| compound | symmetry | system | method | result | experiment |
|---|---|---|---|---|---|
| CsCuO | Cmcm | temperature: 300 | r2SCAN+U | κL along c at room temperature (r2SCAN+U, phonon BTE) 2.25 W/(m·K) | - |
| MgNbB4 | Pmma, #51 | (012) surface | DFT (r2SCAN) | electron work function 4.13 eV | - |
| MgIn2Te4 | P-42m, #111 | temperature: 300, mass of: Mg, mass: 200.6 | Boltzmann equation in PET-MAD, on a structure that the potential relaxed and DFT didn't, with Mg's mass set to 200.6 | average κL at room temperature (MLIP, BTE, one element's mass modified) 3.78 W/(m·K); largest principal value of the MLIP-BTE lattice thermal conductivity tensor at room temperature after mass substitution on one element 4.13 W/(m·K); lowest directional κL at room temperature from the phonon Boltzmann transport equation using a machine-learning interatomic potential, with one element's mass modified 3.07 W/(m·K); κ_lat anisotropy (max/min) at room temperature from the phonon BTE using an ML potential, with mass substitution on one element 1.35; directionally averaged lattice thermal conductivity of the isotopically pure crystal at room temperature from the Boltzmann transport equation using a machine-learned interatomic potential, with a modified mass for one element 3.93 W/(m·K); mean frequency-normalised phonon broadening at room temperature from Boltzmann transport using an ML force field with one element's atomic mass artificially changed 0.96 % | - |
| Ag2Zn2Fe(PO4)3 | Cc, #9 | temperature: 300 | Boltzmann equation in r2SCAN+U | mean fractional phonon linewidth ⟨Γ/ω⟩ at room temperature from r²SCAN+U 3.7 %; coherence fraction κC/κL at room temperature (r2SCAN+U, BTE) 51.00 % | - |
| As2Se3 | C2, #5 | - | r2SCAN+rVV10 | shear elastic modulus 12 GPa; Young's modulus 29 GPa | As2Se3 (amorphous): shear modulus = 6.87 GPa (glass, listed for glass transition range), Young's modulus = 17.39 GPa |
| CaSnN2 | Pca2_1, #29 | - | r2SCAN+rVV10 | shear elastic modulus 40 GPa; Young's modulus 104 GPa | - |
| MoAl2As2S2 | R3m, #160 | - | DFT (r2SCAN) | shear elastic modulus 21 GPa; Young's modulus 51 GPa | - |
| MgCd7Te16 | P-1, #2 | - | DFT (r2SCAN) | formation energy from the elements -0.36 eV atom⁻¹ | - |